First-principles data

At the DFT (r2SCAN) level, HgNa (Pm-3m, #221) shows a shear modulus of 5 GPa and a Young's modulus of 13 GPa.

At the DFT (r2SCAN) level, BaMgIn (P4/nmm) shows a shear modulus of 16 GPa and a Young's modulus of 40 GPa.

According to DFT (r2SCAN), TaTlO₄ (P2/c, #13) has a shear modulus of 54 GPa and a Young's modulus of 145 GPa.

At the DFT (r2SCAN) level, Ru₂Sm₃Ge₄ (C2/m, #12) shows a shear modulus of 53 GPa and a Young's modulus of 136 GPa.

At the r²SCAN+U+rVV10 level, CuSb₆O₁₆S₂ (P-1, #2) shows a shear modulus of 22 GPa and a Young's modulus of 56 GPa.

At the DFT (r2SCAN) level, Bi₂MnHo₆ (P-62m, #189) shows a shear modulus of 34 GPa and a Young's modulus of 85 GPa.

At the DFT (r2SCAN) level, Rb₂TiO₃ (rubidium metatitanate) (P-1, #2) shows a shear modulus of 13 GPa and a Young's modulus of 34 GPa.

According to DFT (r2SCAN), Sc₂Ba₃O₅I₂ (I4/mmm, #139) has a shear modulus of 22 GPa and a Young's modulus of 54 GPa.

According to DFT (r2SCAN), Na₂W₂O₇ (sodium ditungstate) (Cmc2₁, #36) has a shear modulus of 48 GPa and a Young's modulus of 123 GPa.

According to r²SCAN+rVV10, TiFe₂Si (Fm-3m, #225) has a shear modulus of 175 GPa and a Young's modulus of 427 GPa.

At the DFT (r2SCAN) level, Ga₂Nd₂SrO₇ (P1, #1) shows a shear modulus of 78 GPa and a Young's modulus of 202 GPa.

According to DFT (r2SCAN), CsAsSe₂ (P2₁/c, #14) has a shear modulus of 7 GPa and a Young's modulus of 17 GPa.

At the DFT (PBEsol) level, Zr₃NaO₂N₂ (R-3m, #166) shows a shear modulus of 92 GPa and a Young's modulus of 230 GPa.

At the DFT (r2SCAN) level, ThIr2 (Fd-3m) shows a shear modulus of 81 GPa and a Young's modulus of 215 GPa.

At the DFT (r2SCAN) level, Al₃LiK₆Ge₂O₁₂ (P1, #1) shows a shear modulus of 32 GPa and a Young's modulus of 81 GPa.

According to r²SCAN+rVV10, Cs2Sc15In15Te32 (R-3m) has a shear modulus of 22 GPa and a Young's modulus of 55 GPa.

According to DFT (r2SCAN), B33 ZrNi (Cmcm) has a shear modulus of 39 GPa and a Young's modulus of 108 GPa.

According to DFT (r2SCAN), MoMgB₄ (Pbam, #55) has a shear modulus of 141 GPa and a Young's modulus of 346 GPa.

According to r²SCAN+rVV10, Mg3Te2Se (Cc) has a shear modulus of 14 GPa and a Young's modulus of 39 GPa.

According to DFT (PBEsol), Tl4Hf3O12 (P-1) has a shear modulus of 51 GPa and a Young's modulus of 136 GPa.

According to r²SCAN+rVV10, Al₄In₄NiZnF₃₀ (P-1, #2) has a shear modulus of 39 GPa and a Young's modulus of 90 GPa.

At the DFT (r2SCAN) level, GaNi₂Ac₂ (Immm, #71) shows a shear modulus of 20 GPa and a Young's modulus of 53 GPa.

At the DFT (PBEsol) level, Sc3AsTe (Pnma) shows a shear modulus of 51 GPa and a Young's modulus of 127 GPa.

At the r²SCAN+U level, Na3Mo4O12 (R-3) shows a shear modulus of 20 GPa and a Young's modulus of 51 GPa.